Computed values

Q: What does r2SCAN meta-GGA give for Ga3BNAs3 (Cm)?
A: The volume is 17.6 Å³/atom.

Task: estimate the rVV10 result for n-butane (C$_4$H$_{10}$) (at 1 GPa) (remark: doubtful).
Answer: electron effective mass 1.75 m_e

Task: estimate the r2SCAN meta-GGA result for tetragonal manganese boride MnB (I4$_1$/amd, tetragonal).
Answer: transverse speed of sound in a polycrystal 5.537 km/s and elastic Debye temperature 894.0 K
Experimentally, MnB (Pnma) has a Debye temperature of 356 K (calorimetric, low-temperature specific heat).

Task: estimate the HSE06 hybrid DFT result for Mo5CoPd3Pt (Pmm2) (on the lattice of Cu5CoPd3Pt).
Answer: calculated band gap 0.00 eV

Task: estimate the Hartree-Fock result for orthorhombic CdCu$_2$GeS$_2$Te$_2$ (Fmm2, orthorhombic) (+1.5% uniaxial strain along [001]).
Answer: calculated smallest direct gap 6.783 eV

Task: estimate the vdW-DF3-opt2 result for tetragonal Ba-Zn-Sn compound Ba$_2$Zn$_7$Sn (P$\bar{4}$m2, tetragonal) (on the lattice of Ba2Zn7Al).
Answer: density of states within about 0.2 eV of the Fermi level 0.676 states/eV per atom

Task: estimate the LAK result for cubic platinum fluoride PtF$_2$ (Pa$\bar{3}$, cubic).
Answer: density of states within about 0.4 eV of the Fermi level 0.670 states/eV per atom

Task: estimate the HSE06 hybrid DFT result for Ga3B2As5 (Imm2).
Answer: calculated band gap 1.27 eV

Q: What does MACE-MPA-0 (machine-learned potential) give for rhombohedral GaIn$_6$P$_2$Sb$_5$ (R3m, rhombohedral)?
A: The bulk modulus is 45 GPa.

Task: estimate the r2SCAN meta-GGA result for monoclinic scandium hafnium iron germanide ScHfFeGe$_2$ (C2/m, monoclinic).
Answer: formation energy -0.57 eV/atom

Q: What does HSE06 hybrid DFT give for orthorhombic ordered YSc$_{0.5}$In$_{0.5}$N$_2$ (Cmmm, orthorhombic)?
A: The lattice constant a is 6.676 Å, the lattice constant b is 9.484 Å, the lattice constant c is 3.359 Å, the density is 6.147 g/cm³ and the mean distance to the nearest neighbour is 2.328 Å.

Task: estimate the WC result for trigonal platinum nickel germanide PtNi$_3$Ge$_2$ (P3m1, trigonal).
Answer: density of states within about 0.4 eV of the Fermi level 0.525 states/eV per atom

Task: estimate the MACE-MPA-0+D3(BJ) (machine-learned potential) result for MgZrTe2 (P63/mmc).
Answer: shear modulus (Hill average) 43.17 GPa, Young's modulus (Hill average) 108.5 GPa, elastic constant C11 109.3 GPa, elastic constant C12 38.72 GPa, elastic constant C13 59.66 GPa and elastic constant C33 150.3 GPa

Task: estimate the HISS result for hexagonal Co-Pt-Cu compound CoPtCu$_6$ (P$\bar{6}$m2, hexagonal) (on the lattice of CoPtNi6).
Answer: magnetic moment 0.24 μB/atom

Task: estimate the MACE-MPA-0+D3(BJ) (machine-learned potential) result for BiSb3P4Se4 (P1).
Answer: bulk modulus 21 GPa

Task: estimate the PBEsol+D3 result for rhombohedral InGa$_6$P$_6$Sb (R3m, rhombohedral).
Answer: calculated band gap 0.00 eV